crystal, space group, system, method, remark, result
YAg2Al, Fm-3m, "Au substituting for Ag, 1 in 32", TM, "doubtful: the k-mesh, or the interpolation on it, may be too coarse", density of states within about 0.4 eV of the Fermi level 0.457 states/eV per atom
Ba₂H₂Br₃Cl, "Pm, no. 6", -, WC, doubtful: it includes the strain energy of another functional's geometry, energy of mixing from BaHBr2 and BaHCl2 in the P2/m structure 6.966 meV/atom
cesium lithium iridium bromide (Cs₂LiIrBr₆), "P3̄m1, no. 164", "Te substitutional on Br, 1 out of 18", HSE06, -, lattice constant a 7.722 Å; lattice constant c 6.572 Å; mean distance from the doped site to its 2 nearest neighbours 2.749 Å; change in volume per atom 1.577 %
(100) intermetallic Zr₄TiIn₃ surface, "I4/mmm, no. 139", 6.5 Å thick layer, PBEsol, -, work function 3.85 eV
titanium vanadium selenide (TiV₂Se₆), "C2/m, no. 12", -, LDA, -, density of states within about 0.2 eV of the Fermi level 0.449 states/eV per atom; spin polarisation near the Fermi level 29.42 %; largest spin moment on one atom 1.176 μB
In5AsSb4, I-4, "(100) surface, 10.2 Å film", r2SCAN, -, mean distance to the nearest neighbour 2.791 Å; distance between the film's outermost nuclei 8.977 Å; shortest distance between two atoms 2.670 Å
(010) ZnSr₂GeN surface, "P2₁/m, no. 11", 5.6 Å thick layer, r2SCAN, -, surface energy 0.93 J/m2
CdAt2, R-3m, "sheet, 2 layers", HSE06+D3, -, mean distance to the nearest neighbour 3.087 Å; height between the outermost atoms 10.85 Å; mean spacing of the layers 7.288 Å
Te₂Se, "R3m, no. 160", "isolated sheet, number of layers: 1", HSEsol, -, computed smallest direct gap 1.454 eV; hole mass (harmonic mean over directions) 0.590 m_e
titanium telluride (Ti₂Te₃), "C2/m, no. 12", "(100) slab, 18.0 Å thick layer", LDA, -, work function 4.65 eV
(001) strontium tellurate surface, "C2/c, no. 15", 8.2 Å thick layer, HSE03, -, electron affinity 4.05 eV
Ca2AlO4, I4/mmm, "neutral Al vacancy, 35-atom cell, from the pure elements", HSE06, doubtful: it includes the strain energy of another functional's geometry, formation energy 13.61 eV